DFT results

Cs3IrO4 in I4/mmm, N substituting for O, 1 in 16 by MACE-MPA-0 (machine-learned potential) → substitution energy 3.43 eV
Cu2CdSiS4 in I-42m, (100) surface, 8.1 Å film by LDA → surface energy 1.10 J/m2
FeCoNi₃Pt₃ in C2/m, No. 12 by GGA-PBEsol → volume 12.5 Å³/atom
HfTiV2O8, (100) film, about 10 Å thick (on the ordered crystal's own axes) by HISS → largest spin moment on one atom 0.861 μB